Crystal & Method & Remark & Harmonic heat capacity (500 K) [J/(g K)] & Harmonic heat capacity (600 K) [J/(g K)] \\
\hline
amorphous B$_{29}$C$_5$Co$_{59}$Ga$_7$ alloy & r2SCAN & a learned potential made the glass & 0.530 & 0.543 \\